Simulation summary

[DFT (r2SCAN)] Ir4NdB4 (space group P42/n), (100)-oriented surface: adsorption energy of the undissociated CH4 molecule with the r²SCAN meta-GGA = -0.30 eV
[DFT (r2SCAN)] Sn2Zr2Y3Sb (space group I4/mmm), (001)-oriented surface: adsorption energy of the undissociated CH4 molecule with the r²SCAN meta-GGA = -0.18 eV